Measurements on PbZrO3 (Pbam) find an electronic permittivity of 4.8 and a refractive index of 2.2 (at 589 nm, greatest principal value).
Q: What does HSE06 hybrid DFT give for lead zirconate (PbZrO₃) in P4mm?
A: The electronic permittivity is 5.21, the refractive index is 2.28, the birefringence is 0.056, the reflectance below the gap is 0.153 and the electronic polarisability is 10.2 Å³ per formula unit.